Computed values

Cs5Ca2As3 in I4/mmm; AM05 (remark: doubtful: the gap is so narrow that the bands may be inverted); harmonic mean of the directional hole effective masses: 0.584 m0
Al₃As₃Ga₂P₂ in Cm; PBE+D3(BJ); harmonic mean of the directional hole effective masses: 0.213 m0
LiBaH3 in Pm-3m; DFT-PBEsol; harmonic mean of the directional hole effective masses: 0.301 m0
Li₄N₃PSi₂ in Amm2; vdW-DF-cx; harmonic mean of the directional hole effective masses: 0.920 m0